Simulation summary

crystal  symmetry  case  method  result
AgAlS2  #156  substitutional mercury impurity at the aluminum site, substituted fraction x = 1/9  r2SCAN  cell parameter a 3.560 Å; unit cell dimension c 6.835 Å; mean dopant–neighbour distance over the 6 closest atoms 2.658 Å; relative change in mean atomic volume 2.182 %
AlAu2Sr  #63  -  r2SCAN  cell parameter a 4.477 Å; length of lattice vector b 7.780 Å; unit cell dimension c 10.86 Å; density 8.930 g/cm³; ⟨dNN⟩ 2.820 Å; average distance from Sr to its 8 nearest neighbors 3.336 Å